First-principles data

At the a mean-field microkinetic model on rev-vdW-DF2 (worse than guessing on published processes) level, Ru(EtCp)2 + HCOOH thermal ALD of Ru on an Ru(0001) substrate (doses: 10 Pa for 2 s then 100 Pa for 10 s, with 5 s purges) (remark: this model missed its lab check; the model has no sink for the precursor's carbon, so any that stays limits growth; self-limited growth) shows a net Ru gain per ALD cycle at a substrate temperature of 400 °C of 1.3 atoms/nm².

At the r²SCAN on r²SCAN+rVV10 geometries level, a free-standing (01-11) film of 6 cation layers cut from hexagonal (P-3m1) La2O3 (hkl for a 3.9 × 3.9 × 6.1 Å cell, 2×1 in-plane cell, +5 HF per face per 55 Å²) (remark: not checked against measurements; sensitive to the arrangement of H) shows a vacuum-level difference ΔE_vac between the two sides (absolute value) of 0.00 eV.